First-principles data

| Crystal | Space group | System | Method | Result |
|---|---|---|---|---|
| LaInTeSe | R3m | on the lattice of SmInTeSe | PBEsol+SOC | mean density of states in a window of roughly ±0.2 eV centred on E$_F$ 0.083 states/eV per atom |
| trigonal SrLaZn$_2$Si$_2$ | P-3m1 | ε$_{biax}$ = +1.5% in the (0001) plane | LAK | mean density of states in a window of roughly ±0.2 eV centred on E$_F$ 0.363 states/eV per atom |
| tetragonal FeAl$_2$B$_2$ | P4/mbm | - | r2SCAN | mean density of states in a window of roughly ±0.2 eV centred on E$_F$ 0.307 states/eV per atom; spin polarisation near the Fermi level 28.96 %; Voigt–Reuss–Hill shear modulus 137.9 GPa; modulus of elasticity (Hill average) 337.6 GPa; C11 467.0 GPa; C12 101.6 GPa |
| orthorhombic Sr$_2$AuSn | Amm2 | in the Sr$_2$AuAl lattice | r2SCAN+SOC | mean density of states in a window of roughly ±0.2 eV centred on E$_F$ 0.639 states/eV per atom; Fermi velocity averaged over the Fermi surface 3.623 10⁵ m/s |
| tetragonal Hf$_3$Te$_2$ | I4/mmm | +2.25% strain along [100], no Poisson relaxation | vdW-DF2 | mean density of states in a window of roughly ±0.2 eV centred on E$_F$ 0.687 states/eV per atom; E(ε) − E(0) 4.558 meV/atom; uniaxial stress σ (positive in tension) 2.369 GPa |
| cubic Ba$_2$WInO$_6$ | Fm-3m | - | optPBE-vdW | mean density of states in a window of roughly ±0.2 eV centred on E$_F$ 0.821 states/eV per atom; Voigt–Reuss–Hill shear modulus 70.46 GPa; modulus of elasticity (Hill average) 181.7 GPa; C11 242.7 GPa; C12 94.73 GPa; C44 68.19 GPa |
| inverse perovskite La$_3$InN | - | - | AM05 | mean density of states in a window of roughly ±0.2 eV centred on E$_F$ 0.519 states/eV per atom |
| orthorhombic ZrTa$_3$Si$_2$ | Fmm2 | - | PBEsol+SOC | mean density of states in a window of roughly ±0.2 eV centred on E$_F$ 0.603 states/eV per atom |
| tetragonal Ag$_2$CuAl | P4/mmm | in the Ni$_2$CuAl lattice | LDA | mean density of states in a window of roughly ±0.2 eV centred on E$_F$ 0.244 states/eV per atom; Fermi velocity averaged over the Fermi surface 11.81 10⁵ m/s |
| tetragonal SrInN | P4/nmm | - | LDA | mean density of states in a window of roughly ±0.2 eV centred on E$_F$ 0.173 states/eV per atom |
| orthorhombic Cu$_2$GeS$_3$ | Imm2 | - | r2SCAN | mean density of states in a window of roughly ±0.2 eV centred on E$_F$ 0.070 states/eV per atom |
| rhombohedral AgCrTe$_2$ | R-3m | - | r2SCAN | mean density of states in a window of roughly ±0.2 eV centred on E$_F$ 0.073 states/eV per atom; spin polarisation near the Fermi level 87.28 %; Voigt–Reuss–Hill shear modulus 11.54 GPa; modulus of elasticity (Hill average) 31.99 GPa; C11 64.19 GPa; C12 22.44 GPa |
| PdZnO2 | R-3m | - | vdW-DF3-opt2 | mean density of states in a window of roughly ±0.2 eV centred on E$_F$ 0.677 states/eV per atom; Fermi velocity averaged over the Fermi surface 3.776 10⁵ m/s |
| tetragonal Ti$_2$Nb$_3$Co$_5$ | P4/mmm | in the Ti$_2$Nb$_3$Ru$_5$ lattice | PBEsol+SOC | mean density of states in a window of roughly ±0.2 eV centred on E$_F$ 1.097 states/eV per atom; max. atomic spin moment m$_s$ 1.453 Bohr magnetons; maximum absolute site-resolved orbital moment m$_{orb}$ 0.077 Bohr magnetons |
| hexagonal BaPb$_5$ | P6/mmm | - | PBEsol | mean density of states in a window of roughly ±0.2 eV centred on E$_F$ 0.475 states/eV per atom |
| tetragonal Ti$_2$Ag | I4/mmm | ε_[100] = +0.75%, uniaxial | HSE06 | mean density of states in a window of roughly ±0.2 eV centred on E$_F$ 0.361 states/eV per atom; Fermi velocity averaged over the Fermi surface 5.371 10⁵ m/s |